According to SevenNet-0 (machine-learned potential), a sheet of Hf3ZrSe4Te4 (remark: doubtful: the cell and its end members may not have kept one structure) has an enthalpy of mixing from the two-dimensional end members HfSeTe and ZrSeTe of the same structure type of -0.123 meV/atom.

According to SevenNet-0 (machine-learned potential), a freestanding sheet of Zr$_3$HfSe$_4$Te$_4$ (remark: doubtful: the cell and its end members may not have kept one structure) has an enthalpy of mixing from the two-dimensional end members HfSeTe and ZrSeTe of the same structure type of -0.153 meV/atom.